Ho2Cu2In (P4/mbm), (201) surface, ending in Cu over Ho
functional: r²SCAN
WF: 3.5 eV

FePt4(110) slab (I4/m), outermost layer Fe, subsurface Pt
functional: r²SCAN
WF: 4.5 eV

Y5Sb4S(100) slab (I4/m), outermost layer a half layer of YS, subsurface YSb
functional: r2SCAN+rVV10
WF: 3.3 eV

Ba2RhPdIn6 (Immm), (101) surface, ending in Pd over 2 In
functional: r²SCAN
WF: 4.0 eV

DyMgIn (P-62m), (0001) surface, ending in Dy3In over Mg3In2
functional: r²SCAN
WF: 3.5 eV

Ta6MoPt(101) slab (I4/mmm), outermost layer Ta, subsurface Ta, Ta and Mo
functional: r²SCAN
WF: 4.0 eV

Mn11Pd21(100) slab (P4/mmm), outermost layer MnPd7, subsurface Mn4Pd4
functional: r²SCAN
WF: 4.7 eV

La2Rh3IrGe4(001) slab (P-4m2), outermost layer Ge, subsurface 2 Rh
functional: r²SCAN
WF: 4.7 eV